Computed values

Task: estimate the r²SCAN result for the (101) surface of TaPt [P4/mmm].
Answer: work function 4.9 eV